Task: estimate the HSE06 result for Cd-substituted wurtzite ZnO (41.7% cation-site substitution) (zero external stress, random alloy modelled by one Zn28Cd20O48 SQS, no domain walls) (remark: the same calculation in r2SCAN+rVV10 missed its lab check).
Answer: piezoelectric modulus d33 16.2 pm/V, piezoelectric modulus d31 -7.6 pm/V, piezoelectric modulus d15 -14.2 pm/V and substrate-clamped piezoelectric response d33,f along c 7.49 pm/V

Q: What does RPBE ΔSCF on r2SCAN+rVV10 geometries give for a Si atom (in C4H11OSi; bonded to O and 2 C, and to 2 Ru of the surface) of reacted SiMe3(OEt) (split into C4H11OSi (on Ru) and CH3 (on Ru)) on pristine Ru(0001) (θ = 0.99 nm⁻²) (remark: its lab check passed, but had no case like this; other products may be lower)?
A: The Si 2p3/2 XPS peak position on a Fermi-referenced binding-energy scale calibrated with one measured line is 99.89 eV.